Computed values

compound  system  method  remark  Bader charge of Rh (ground state) [e]  Bader charge of Rh (with the core hole, counting its charge) [e]  range of the initial-state Rh 3d5/2 shifts over the like atoms (highest less lowest) [eV]
adsorbate-free Rh (111) facet  surface Rh atom (bonded to 9 Rh, and to Cl of the adsorbate; level with the adsorbate-free surface's top heavy atom; one of 3 alike) beside the adsorbed product of the step HfCl4 → HfCl3* + Cl*, θ = 1.01 nm⁻²  r²SCAN on r²SCAN+rVV10 geometries  the product may have lower forms  0.07  -0.06  0.05